Computed values

Within HSE12s, rhombohedral Nb2KRbO6 (#160) is found to have a calculated band gap of 4.04 eV.

Within SevenNet-l3i5 (machine-learned potential), orthorhombic Ba2KAsO5 (#71) is found to have a lowest zone-centre optic mode frequency (negative when imaginary) of -298.7 cm-1.

Within DFT-LDA, trigonal Sn2SiS2Se4 (#156) (remark: doubtful: differences from other cells or methods may come from unequal k-meshes, smearings or other settings; without LO-TO splitting) is found to have a highest Γ-point phonon frequency of 454 cm-1.

Within GGA-PBEsol, hexagonal PdTiGe (#189) (ε_biax = +1.2% in the (0001) plane) is found to have a density of states within about 0.2 eV of the Fermi energy of 0.491 states/eV per atom, an elastic strain energy of 1.989 meV per atom and a mean in-plane stress (negative in compression) of 1.953 GPa.

Ag2Sc2S3Se (C2) (+1% biaxial strain in the (001) plane) was studied in r²SCAN, where its elastic strain energy equals 0.684 meV per atom and its mean in-plane stress (negative in compression) equals 0.445 GPa.

Within PET-OMAD-S (machine-learned potential), tetragonal Ga2ZnRu (#123) (remark: doubtful: it relaxed to a cell whose proportions differ from the given one's by over 8%) is found to have a ΔE_f of -0.13 eV atom⁻¹.

Within GGA-PBEsol, tetragonal Fe2Mn4GeSi (#115) (remark: doubtful) is found to have a C13 of 183.0 GPa, a C33 of 356.9 GPa, a C44 of 175.9 GPa, a highest spin moment of any atom of 2.357 μ_B, a Poisson's ratio ν_H in the Hill approximation of 0.267 and a polycrystalline longitudinal elastic wave velocity v_l of 7.121 km/s.

tetragonal InNaRb2F6 (#87) (+3.6% biaxial strain in (110), no Poisson relaxation) was studied in PET-MAD-S 1.6 (machine-learned potential) (remark: doubtful), where its elastic strain energy equals 12.00 meV per atom and its mean in-plane stress (negative in compression) equals 2.923 GPa.

Within PET-OMat-S (machine-learned potential), tetragonal AlGa2ScN4 (#111) is found to have a volume of 12.2 Å³ per atom.

Within r²SCAN, tetragonal PtSrGe3 (#107) is found to have a ΔE_f of -0.66 eV atom⁻¹.

GeSi4 (Imm2) was studied in PBE0, where its calculated band gap equals 1.65 eV. In experiments on Si0.8Ge0.2 (alloy, amorphous), the optical gap is 1.62 eV (film, hydrogenated (a-Si1-xGex:H), glow discharge).

Within GGA-PBEsol, tetragonal Y3La5Mg4 (#139) is found to have a compression modulus of 36 GPa.

Within GGA-PBEsol, tetragonal AlLa2SrO (#123) is found to have a calculated band gap of 0.00 eV.

Within RPA@PBEsol, HfAuAl (P63/mmc) (remark: doubtful: it includes the strain energy of another functional's geometry) is found to have a ΔE_f of -0.52 eV atom⁻¹.

Within rSCAN, tetragonal HgCuAuSiS4 (#82) (remark: doubtful: it includes the strain energy of another functional's geometry) is found to have a ΔE_f of -0.39 eV atom⁻¹.

AgCuZn2 (P63/mmc) was studied in HSE, where its calculated band gap equals 0.00 eV.

monoclinic Al2Li2SeS3 (#5) was studied in r²SCAN, where its length of lattice vector a equals 11.73 Å, its cell parameter along the b axis equals 5.616 Å, its unit-cell parameter c equals 5.678 Å, its crystallographic density D_x equals 2.448 g/cc, its average nearest-neighbor distance ⟨d_NN⟩ equals 2.321 Å and its angle β between the conventional lattice vectors a and c equals 118.2 °.

tetragonal Pd4Se (#114) (uniaxial strain ∥ [001]: +3.6%) was studied in r²SCAN, where its length of lattice vector a equals 5.197 Å, its unit-cell parameter c equals 5.895 Å, its crystallographic density D_x equals 10.53 g/cc, its average nearest-neighbor distance ⟨d_NN⟩ equals 2.454 Å, its shortest Se–neighbor distance in the first coordination shell equals 2.454 Å and its longest Se bond length in the first coordination shell equals 2.543 Å. In experiments on unstrained Pd4Se (P-421c), the density is 10.74 g/cm³ (pycnometry). In experiments on unstrained Pd4Se (tetragonal, P-421c), a = 5.232, c = 5.647 Å.

Within optB88-vdW, Cu4Si (I4/m) is found to have a density of states within about 0.2 eV of the Fermi energy of 0.263 states/eV per atom.

Within r2SCAN+rVV10, hexagonal WTiS2Te2 (#187) is found to have a calculated band gap of 0.00 eV.

Within HSE, rhombohedral CoAuS2 (#166) is found to have a calculated band gap of 1.30 eV.

Within SevenNet-l3i5 (machine-learned potential), monoclinic Ga3AlGeO8 (#8) is found to have a shear modulus (VRH average) of 76.93 GPa, a modulus of elasticity (Hill average) of 197.7 GPa, a maximum zone-centre phonon frequency ω_max of the modelled cell of 777.3 cm-1, a ΔH_mix relative to Ga4GeO8 (C2/m) and Al4GeO8 (C2/m) of 0.227 meV per atom, a Poisson's ratio ν_H in the Hill approximation of 0.285 and a polycrystalline longitudinal elastic wave velocity v_l of 7.095 km/s.

tetragonal Ga3AuNi4 (#123) was studied in r²SCAN, where its density of states within about 0.2 eV of the Fermi energy equals 0.550 states/eV per atom.

Within revPBE0, tetragonal SnSi5 (#119) is found to have a calculated band gap of 1.58 eV.

Within HSE, cubic CrMgBa2O6 (#225) is found to have a calculated band gap of 1.69 eV.

Within vdW-DF3-opt2, orthorhombic Al2Ga4HgAgY2 (#21) is found to have a volume of 19.3 Å³ per atom.

monoclinic Mg4SbPN6 (#8) was studied in r²SCAN, where its volume equals 12.2 Å³ per atom.

Within LAK, trigonal Al6N5P (#157) (+2.4% biaxial strain in (0001), no Poisson relaxation) is found to have a calculated lowest direct band-gap energy E_dir of 3.908 eV.

RuNiCu (P3m1) was studied in MACE-MPA-0 (machine-learned potential) (remark: without LO-TO splitting), where its highest Γ-point phonon frequency equals 236 cm-1.

Within GGA-PBEsol, AlS (Pnnm) is found to have a volume of 22.6 Å³ per atom.

Within r²SCAN, SrCu2SiS4 (I-42m) (+1.2% biaxial strain in the (001) plane) is found to have a lowest zone-centre optic mode frequency (negative when imaginary) of 50.70 cm-1, a direction-averaged optical dielectric constant of 6.334 and an isotropically averaged refractive index n(λ → ∞) of 2.517.

cubic ZnCuTiMg (#216) (ε_biax = +3% in the (110) plane) was studied in HSE, where its volume equals 16.0 Å³ per atom.